Calculated properties

orthorhombic lanthanum indate, Mg_In center, in the growth that favours it most
functional: r2SCAN with HSE06 band edges
formation energy with Fermi level in mid gap: 0.10 eV